DFT-r2SCAN gives tetragonal GaMg<sub>2</sub>CuS<sub>4</sub> (space group I-4) an E<sub>form</sub> of -1.17 eV atom⁻¹.
DFT-r2SCAN gives triclinic MoAl<sub>6</sub>Lu<sub>17</sub>O<sub>36</sub> (space group P1) an E<sub>form</sub> of -3.60 eV atom⁻¹.